Calculated properties

According to r2SCAN on r2SCAN+rVV10 geometries, a surface Ir atom (bonded to 9 Ir, and to N of the adsorbate; 1.1 Å below the adsorbate-free surface's top heavy atom) beside reacted SiMe3(NMe2) (split into C4H12NSi (on Ir and O) and CH3 (on O)) on Ir(111)-(2×2) with 0.25 ML of O in fcc sites (surface coverage 0.98 nm⁻²) (remark: other products may be lower) has a ground-state Bader charge of Ir of 0.08 e and a Bader charge on Ir in the core-hole state, including the charge of the hole of -0.08 e.